Ru2Al3 in I4/mmm (Os2Al3-type structure, in tension along [110], other stresses relaxed) was studied in DFT-r2SCAN, where its small-strain Young's modulus equals 322 GPa.
LiF in No. 225 (tensile loading in the [110] direction, uniaxial stress state) was studied in DFT-r2SCAN, where its small-strain Young's modulus equals 150 GPa.
Within DFT-r2SCAN, NaCl in No. 225 (tensile loading in the [110] direction, uniaxial stress state) is found to have a small-strain Young's modulus of 41 GPa.
Within DFT-r2SCAN, KTaO3 in Pm-3m (cubic perovskite structure, in tension along [111], other stresses relaxed) is found to have a small-strain Young's modulus of 276 GPa.
Within DFT-r2SCAN, HfN in No. 225 (tensile loading in the [110] direction, uniaxial stress state) is found to have a small-strain Young's modulus of 389 GPa.
Within DFT-r2SCAN, WC in No. 187 (WC-type crystal, [2-1-13] tensile test, cell otherwise free to relax) is found to have a small-strain Young's modulus of 739 GPa.
AlN in F-43m (in tension along [110], other stresses relaxed) was studied in DFT-r2SCAN, where its small-strain Young's modulus equals 343 GPa.